Simulation summary

CaRuN2 (#160) (with the lattice vectors of PbRuN2) was studied in r2SCAN+rVV10, where its density of states within about 0.2 eV of the Fermi level equals 0.327 states/eV per atom and its mean Fermi velocity equals 2.563 10⁵ m/s.